CaPbHfTiO6 (Pm); revPBE+U (remark: doubtful: it includes the strain energy of another functional's geometry); mixing enthalpy with respect to Pmm2 CaPbTi2O6 and Pmm2 CaPbHf2O6 5.222 meV/atom